Calculated properties

HSE06 gives cadmium replacing tin (Cd_{Sn}) in rutile SnO₂ (space group P4₂/mnm, no. 136) (charge -1, spin 1/2, about C2h symmetry, nucleus: Sn with 6 O at 1.99 to 2.08 Å, 2.04 Å from the atom with the most spin, mean of 2 alike) (remark: the isotropic part lacks core polarization) a smallest-magnitude principal value of the ¹¹⁹Sn hyperfine tensor of 162 MHz, an A(¹¹⁹Sn) principal value (middle in magnitude) of 163 MHz and a largest-magnitude ¹¹⁹Sn A-tensor principal component of 165 MHz. HSE06 gives the complex formed by the oxygen self-interstitial and tin replacing hafnium (Oᵢ–Sn_{Hf}) in monoclinic HfO₂ (space group P2₁/c, no. 14) (charge +1, spin 1/2, about C1 symmetry, nucleus: Sn with 7 O at 2.03 to 2.40 Å, part of the defect, 2.84 Å from the atom with the most spin) (remark: the isotropic part lacks core polarization) a smallest-magnitude principal value of the ¹¹⁹Sn hyperfine tensor of 0.88 MHz, an A(¹¹⁹Sn) principal value (middle in magnitude) of -2.09 MHz and a largest-magnitude ¹¹⁹Sn A-tensor principal component of -18.4 MHz. HSE06 gives tin replacing phosphorus (Sn_{P}) in cubic GaP (charge +1, spin 1, about C3v symmetry, nucleus: Sn with 4 Ga at 2.53 to 2.65 Å, part of the defect and with the most spin) (remark: the ground state is unsure; the isotropic part lacks core polarization) a smallest-magnitude principal value of the ¹¹⁹Sn hyperfine tensor of 113 MHz, an A(¹¹⁹Sn) principal value (middle in magnitude) of 113 MHz and a largest-magnitude ¹¹⁹Sn A-tensor principal component of 599 MHz.